Calculated properties

With PBEsol on HSE06 geometries, we obtain for the model's 40 In atoms bonded to four P in the InP in a stack of Al₂O₃/InP(001) stack (In-terminated substrate) (remark: atoms' shifts narrowly missed their lab check; one small model of the interface) an average initial-state binding-energy shift ΔE_B of the In 3d level from its mean in the interior of the InP of 0.00 eV, a minimum In 3d binding-energy shift in the initial-state approximation, referenced to the mean line inside the InP of -0.12 eV and a max ΔBE(In 3d), initial state only, vs. the mean line inside the InP of 0.09 eV.